Simulation summary

w-BN (P63mc), +0.75% shear strain between [11-20] and [1-100] by r2SCAN -> lowest zone-center optical phonon frequency (negative if imaginary) 486.9 cm⁻¹
NaZrPO5 (C2/c) by PBEsol -> lowest zone-center optical phonon frequency (negative if imaginary) 12.10 cm⁻¹, average ε$_∞$ 3.404, n$_∞$ (orientational average) 1.845